When an O atom (bonded to 3 In; 2.69 Å from the defect) at interstitial H (charge -1; as a hydroxyl; nearest metals In at 2.6 Å, In at 2.8 Å, Zn at 2.8 Å, In at 2.9 Å and Zn at 3.0 Å) in amorphous 4:2:3 indium-gallium-zinc oxide is calculated with r²SCAN (remark: not checked against measurements; a learned potential made the glass; it may ionize in a larger cell; metals trap two of the electrons, and in HSE06 such forms are almost never as stable as charge +1; without the cell's charged background, about 0.2 eV higher per unit of positive charge; with the core hole its sign may differ), the O 1s XPS binding energy shift (initial-state approximation) referenced to the mean of all O sites in the defect-free film is -0.55 eV and the initial-state oxygen 1s core-electron binding energy minus that of the same atom without the defect is -0.10 eV.
We ran PBEsol on HSE06 geometries on an O–vacancy defect pair (O_N–V_N) in Al1 N1 (charge -1, spin 1/2, about Cs symmetry, nucleus: Al with 3 N at 1.91 to 1.95 Å, 2.65 Å from the atom with the most spin, mean of 2 alike) and found that its e²qQ/h of ²⁷Al is 5.35 MHz and its site spin magnetisation (Voronoi-cell integration) is 0.185 electrons.
When an interstitial O₂ molecule in a-GaZnO with Ga:Zn = 1:5 (next to a cavity, relaxed structure at charge 0: triplet-state O₂, first O not metal-bound, second O bound to Zn at 2.47 Å, EF = EC, O₂ gas reference) is calculated with HSE06 (relaxed in HSE06) (remark: a learned potential made the glass; not checked against measurements, and a related check on crystals missed; without dispersion; one site in one model; includes a lasting rearrangement of the glass), the E_form, charge state -2 is -0.88 eV.
When an N atom (in C8H25HfN4; bonded to 2 C and Hf, and to Ti of the surface) of reacted Hf(NMe2)4 (turned into C8H25HfN4 (with H from the slab, on O and Ti)) on hydroxylated anatase TiO2(001), with 4.7 terminal OH per nm² (coverage 0.78 per nm²) is calculated with r²SCAN+rVV10 (remark: the real surface's full reconstruction is left out; other products may be lower), the nitrogen–carbon bond length is 1.47 angstrom, the nitrogen–hafnium bond length is 2.36 angstrom, the bond length between adsorbate N and surface Ti is 2.17 angstrom and the height relative to the topmost heavy atom of the surface before adsorption is 0.7 angstrom.
We ran RPBE ΔSCF on r²SCAN+rVV10 geometries on a surface Al atom (bonded to 6 Ru and 3 Al, and to N of the adsorbate; 0.1 Å above the adsorbate-free surface's top heavy atom) beside intact adsorbed NH on bare RuAl(110) (coverage 1.00 per nm²) (remark: its lab check passed, but had no case like this; its calibration, in a metal, may not carry over) and found that its Al 2p3/2 core-level binding energy relative to EF (calibrated against one experimental peak) is 72.11 eV.
We ran r²SCAN+rVV10 on a polar Pca2_1 ZrO₂(001) slab between the B faces of two ZrB₂(0001) electrodes shorted together (single-domain ferroelectric 8 cation planes thick, misfit taken up by straining AlB₂-type ZrB₂, abrupt interfaces, taking P = 0 for cubic fluorite, P directed from plane 1 toward the opposite interface) (remark: not checked against measurements) and found that its g(EF) for cation layer 1 is 0.041 per eV per cation, its g(EF) for cation layer 2 is 0.0016 per eV per cation, its g(EF) for cation layer 3 is 9.6e-05 per eV per cation, its g(EF) for cation layer 4 is 1e-05 per eV per cation, its g(EF) for cation layer 5 is 1.9e-05 per eV per cation and its g(EF) for cation layer 6 is 0.00021 per eV per cation.
When PH₃ adsorbed on the Al/Ni termination of NiAl(110) is calculated with rev-vdW-DF2 (remark: this method missed its lab check), the E_ads (negative if bound) is -0.93 eV.
When HfCp2Me2 adsorbed on bare β-Mo2N(001) (molecular adsorption, coverage 0.69 nm⁻²) is calculated with r²SCAN+rVV10 (remark: this method missed its lab check; partly dissociated, with a bond stretched by over 18%; the surface is metastable, as it has a lower form), the adsorption energy E_ads (negative = exothermic) is -2.53 eV.
We ran ωB97X-D3(BJ) on gaseous VBr2⁺ (triplet, cation of: vanadium dibromide) and found that its V partial atomic charge (Hirshfeld) is 0.75 e, its partial charge per Br atom (Hirshfeld) is 0.12 e, its Hirshfeld spin population on the V atom is 2.15 and its spin population (Hirshfeld) of each bromine atom is -0.08.
We ran r²SCAN on a free-standing [110] NW (diameter 0.63 nm) of Ni1 Si2 (Fm3̄m, no. 225) (9 atoms/cell, cell formula Ni₃Si₆) (remark: not checked against measurements) and found that its E − E_bulk per atom at 0 K is 0.878 eV atom⁻¹ and its excess energy normalized by the nominal surface area at 0 K is 1.69 J m-2.
When aqueous-phase [Pt(C₂O₄)(H₂O)₂] (square planar, singlet, ligand bound by 2 carboxyl O; ligand, in any protonation state: oxalate) is calculated with B3LYP-D4/C-PCM with no outer waters, the highest normal-mode frequency (harmonic) is 3770 cm^-1.
We ran r²SCAN-D4//ωB97X-D3(BJ) on the gas-phase dissociative ionization e⁻ + RuMeCl2 → RuMeCl + Cl⁺ + 2 e⁻ (remark: not checked against measurements; a ground state's spin is unsure) and found that its thermochemical threshold Eth(0 K) is 16.91 eV.
When the protonolysis reaction In(CH₃)₃(g) + HCOOH(g) → In(HCOO)(CH₃)₂(g) + CH₄(g) is calculated with PBE0-D3(BJ)//ωB97X-D3(BJ) (remark: the same calculation in ωB97M-V missed its lab check on activation energies), the enthalpy of activation at 298 K (singlet pathway, from separated reactants) is -34.8 kJ/mol.
When the reaction MoO2F2* + SiH3* → MoO2F* + SiH3F* on Mo(110) is calculated with r²SCAN+rVV10//rev-vdW-DF2 (remark: the same calculation in rev-vdW-DF2 missed its lab check; only an estimate, as no saddle converged), the activation energy relative to the separately adsorbed reactants is 0.48 eV.
When an isolated pair of neutral Re and Au atoms (lowest electronic state found, relative to the separate atoms) is calculated with scalar-relativistic PBE0 (remark: not checked against measurements; lacks spin-orbit coupling, which matters here), the energy relative to the separated atoms at R = 1.8 Å is 7.473 eV, the energy relative to the separated atoms at R = 2 Å is 1.555 eV, the energy relative to the separated atoms at R = 2.2 Å is -0.963 eV and the energy relative to the separated atoms at R = 2.4 Å is -1.816 eV.
We ran HSE06-D3(BJ)//r²SCAN+rVV10 on the ligand transfer Cl* + Hacac → acac* + HCl, which hands acac to a top Mg atom (originally bonded to 5 Cl) on MgCl₂(101̄4) (1.56 nm^2 surface supercell) (remark: not checked against measurements; includes a rearrangement after desorption) and found that its product desorption energy is -0.33 eV.
When interstitial Ru in amorphous Si₂N₂O (averaged over the lowest-energy site in each cell) is calculated with PBEsol on r²SCAN geometries (remark: not checked against measurements; a learned potential made the glass; the guest binds to a flaw of the glass in some cells; this method may prefer other sites), the (2+/1+) double donor level above the valence band is 0.26 eV, the (1+/0) donor level above the valence band is 0.74 eV and the (0/1−) acceptor level above the valence band is 1.48 eV.
When Br on S's site in free-standing monolayer 1T-HfS2 is calculated with r²SCAN+rVV10 (remark: a shallow level, mostly set by the cell's size; depends on the cell's size; such values missed their lab check), the (1+/0) donor level above the valence band is 1.39 eV, the (1+/0) donor level below the conduction band is 0.24 eV and the charge-state transition energy E(+1/0) on the absolute vacuum scale is -5.32 eV.
When the gas-phase dissociation MoCp⁻ → Mo + Cp⁻ is calculated with ωB97M-V//ωB97X-D3(BJ) (remark: not checked against measurements), the dissociation energy at 0 K is 1.54 eV.
When (cyclopentadienyl)trimethoxohafnium adsorbed on a full inhibitor layer of (dimethylamino)trimethylsilane (bound by SiMe3(NMe2) + H* → SiC3H9* + C2H7N; 2.8 per nm²) on a-SiO₂ (4.1 OH/nm²) (10 Pa gas pressure, 1.45 nm² cell) is calculated with transition-state theory on optB88-vdW//r²SCAN+rVV10 (remark: not checked against measurements; one patch of a glass that a learned potential made; the slab has a lower form; with estimated vibrations), the log10(equilibrium coverage) of the molecularly adsorbed species at 250 °C, as a fraction of sites and with reactions neglected is -6.0.
When gaseous Hf(SH)2 (name: bis(sulfanyl)hafnium) is calculated with binary-encounter-Bethe (BEB) theory on Hartree-Fock orbitals with an ωB97M-V threshold (remark: not checked against measurements; Hartree-Fock's electronic state may differ from DFT's), the maximum total electron-impact ionization cross section is 13.2 Å² and the electron energy at the peak of the ionisation cross section is 58 eV.
We ran HSE06 on a substitutional S atom in Si (charge +1, spin 1/2, about C3v symmetry, nucleus: Si with 4 Si at 2.35 to 2.37 Å, 3.77 Å from the atom with the most spin, mean of 6 alike) (remark: the isotropic part lacks core polarization) and found that its eigenvalue of A(²⁹Si) closest to zero is -10.2 MHz, its middle principal silicon-29 HFC value by magnitude is -10.9 MHz and its largest-magnitude principal component of A(²⁹Si) is -12.6 MHz.
When the aqueous reaction of water with the Y₂O₃ model cluster Y(OH)₂(H₂O)-OY(OH)₂(H₂O) that breaks the Y–O bond (+3 explicit H2O, pure H2O, hydrolysis) is calculated with PBE0-D3(BJ)/SMD//B3LYP-D4 (remark: this method missed its lab check; includes the metal's uptake of water; the metal may hold too few waters; forms with a further bridge, which can be much lower, were left out), the ΔG(separated reactants → reactant complex) at 25 °C is -37.6 kJ/mol and the relative Gibbs energy of the post-reaction complex (25 °C, separated reactants as zero) is -10.8 kJ/mol.
When Hf-alloyed SrTiO₃ perovskite with 1 Hf on the Ti sublattice per 4 formula units (fully strained epitaxial (001) film on SrVO₃, P4 phase) is calculated with r²SCAN+rVV10 (remark: not checked against measurements; for one orientation of the dopants), the average bond length dav of Sr is 2.681 angstrom, the minimum first-shell bond length R_min of Sr is 2.521 angstrom, the effective coordination number (ECoN) of Sr is 10.2, the maximum displacement d_max of Sr from its ideal site is 0.12 angstrom, the average bond length dav of Hf is 2.043 angstrom and the minimum first-shell bond length R_min of Hf is 2.024 angstrom.
When AlH(CH₃)₂_ad → AlH(CH₃)_ad + CH₃_ad on CuAl₂(001) (θ phase, Al-terminated, 6.8 preadsorbed CH₃/nm²) (cell cross-section 1.46 nm^2) is calculated with r²SCAN+rVV10//rev-vdW-DF2 (remark: this method puts whole depositions too far uphill; the surface itself rearranges; the layer rearranges into a higher form than its reference, and a lower one may exist), the ΔEr (each adsorbed species calculated separately) is 0.24 eV.
We ran r²SCAN+rVV10//rev-vdW-DF2 on CNH adsorbed on Al-terminated Al3Ta(110) (remark: the same calculation in rev-vdW-DF2 missed its lab check) and found that its formation energy (gas-phase references: CH₄, NH₃, H₂) is 2.70 eV.
When the gas-phase reaction La(OiPr)3 + NH3 → La(NH2)(OiPr)2 + iPrOH is calculated with transition-state theory on ωB97M-V//PBE0-D3(BJ) (remark: not checked against measurements; the saddle lies below the separated products; the reactants first form a complex; the barrier from the reactants' complex may be much higher), the log10 k_eff (s⁻¹) per molecule at 100 Pa co-reactant pressure and 200 °C is -0.7, the log10 k_eff (s⁻¹) per molecule at 100 Pa co-reactant pressure and 300 °C is 1.1 and the log10 k_eff (s⁻¹) per molecule at 100 Pa co-reactant pressure and 400 °C is 2.3.
When interstitial Ni in alpha-Al2O3 (R-3c) is calculated with r²SCAN with HSE06 band edges (remark: a lower state may be missing), the lowest thermodynamically stable charge state is -2 e.
We ran HSE06 on r²SCAN geometries on an O atom (bonded to 1 In and 2 Ga at 1.82 to 2.26 Å) in InGaZnO₄ in a low-density amorphous state at 5.24 g/cm³ (defect-free, melt-quenched sample 6) (remark: such values missed their lab check; a learned potential made the glass) and found that its C_Q (e²qQ/h) of ¹⁷O is 5.87 MHz.
We ran rev-vdW-DF2 on one Hf atom filling a single Ti vacancy 1.0 Å beneath the Si-terminated (111) facet of TiSi₂ (C54) (shortest axis a, longest axis c) (remark: this method missed its lab check on pure metals; the clean surface is partly reconstructed) and found that its formation energy of substitutional Hf on the Ti site (referenced to the elemental solids) is 0.25 eV and its ΔE_seg (this site minus the equivalent site at 4.7 Å depth) is -0.09 eV.
We ran CCSD(T)//ωB97X-D3(BJ) on bond scission in a free Ir(OH)₂ molecule to form Ir(OH) and OH (remark: not checked against measurements; a ground state's spin is unsure) and found that its dissociation energy at 0 K is 4.01 eV.
We ran harmonic transition-state theory on rev-vdW-DF2 on surface decomposition of AlBrI₃* to AlI₃* + Br* on the Al termination of Al₃Ti(110) (remark: this method missed its lab check on barriers) and found that its log10 kf(200 °C) in s⁻¹ is 2.9, its log10 kf(300 °C) in s⁻¹ is 4.6, its log10 kf(400 °C) in s⁻¹ is 5.8 and its log10 kb (s⁻¹ per site, unit coverages) at 300 °C is -4.0.